## layered hexagonal (held flat) Al0.67Sc0.33N with P on 2.08% of the anion sites, stress-free, one quasi-random Al32Sc16PN47 cell
r2SCAN+rVV10 results
effective coordination number around P: 5.0
average bond length of P: 2.278 Å